DFT results

* clean tungsten (110) versus OH-terminated amorphous SiO$_{2}$ (4.1 OH/nm²), initial uptake of HfCl4 after the inhibitor diethyl disulfide (100 Pa; a full layer wherever it stays), at 10 Pa precursor: transition-state theory on optB88-vdW//r2SCAN+rVV10 (no better than guessing on published processes) (remark: r2SCAN+rVV10 missed its lab check on sticking probabilities; first steps on ideal surfaces, not a film's selectivity; one patch of a glass that a learned potential made; the limits are for a further step that takes 1 s or no time; the slab has a lower form; this approach missed its lab check on selectivity; uptake on W(110) is rough) lower bound on the base-10 logarithm of the uptake rate on W(110) relative to SiO$_{2}$ at 150 °C -13.7, lower bound on the base-10 logarithm of the uptake rate on W(110) relative to SiO$_{2}$ at 250 °C -14.5, lower bound on the base-10 logarithm of the uptake rate on W(110) relative to SiO$_{2}$ at 350 °C -15.0, log10(uptake rate on W(110) / uptake rate on SiO$_{2}$) at 150 °C, upper limit -3.5, log10(uptake rate on W(110) / uptake rate on SiO$_{2}$) at 250 °C, upper limit -3.7, log10(uptake rate on W(110) / uptake rate on SiO$_{2}$) at 350 °C, upper limit -3.7